crystal; space group; case; functional; remark; result
trigonal Co8 Hf1 Mg3; P3m1; -; MACE-MPA-0 (machine-learned potential); -; formation energy -0.13 eV/atom
tetragonal Ge1 Hf2 O8 Si1; I-4m2; -; HSE06; -; computed band gap 6.97 eV
orthorhombic copper(I) dicyanamide; Cmcm; -; r2SCAN; -; computed band gap 2.32 eV
rhombohedral In1 K1 Se2; R-3m; in the unit cell of AgInSe2; SevenNet-l3i5 (machine-learned potential); -; "elastic constant C44 41.94 GPa; Poisson's ratio (Hill average) 0.381; longitudinal speed of sound in a polycrystal 4.669 km/s; transverse speed of sound in a polycrystal 2.051 km/s; elastic Debye temperature 241.8 K"
tetragonal Bi1 Ni1 Pd6; P4/mmm; -; HSE03; doubtful; volume 15.8 Å³/atom
B20 RuGe; P213; +1.5% uniaxial strain along [001], other dimensions held; PBEsol; -; "energy relative to the unstrained cell 2.217 meV/atom; uniaxial stress, positive in tension 3.800 GPa"
tetragonal Co4 Ga1 Mn3; P4/mmm; -; r2SCAN; -; magnetic moment 1.52 μB/atom
MgZr6Al; Amm2; -; PBEsol; -; volume 20.9 Å³/atom